Computed values

Task: estimate the HISS result for an oxygen vacancy near the a-SiO₂/β-Ga₂O₃(2̄01) interface (1.0 Å into the β-Ga2O3 from interface 1, total charge 0, reaction: the O vacancy + H2 → 2 H on its cations) (remark: one path at one site in one model; not checked against measurements).
Answer: barrier for the forward reaction 1.94 eV, energy of the transition state relative to the final state 2.35 eV and energy change of the reaction (products minus reactants) -0.41 eV